When F on O's site next to a vacancy of O in MgO (Fm-3m) (charge +1, atom: Mg with 4 O at 2.02 to 2.09 Å and 1 F at 2.25 Å, 2.1 Å from the defect) is calculated with r2SCAN meta-GGA (remark: leaves out electrons in basins with no nucleus), the QTAIM atomic charge of Mg in the ground state is 1.62 e and the defect-induced change in the Bader charge on magnesium is -0.05 e.
When a nearest-neighbor V(Zn)–Mg(Zn) pair in B4 ZnO (charge -2, atom: Mg with 4 O at 1.88 to 2.00 Å, part of the defect) is calculated with r2SCAN meta-GGA, the QTAIM atomic charge of Mg in the ground state is 1.66 e.